Nb
functional: PET-OMat-S (machine-learned potential)
energy relative to the face-centred cubic (fcc) structure: -310.6 meV per atom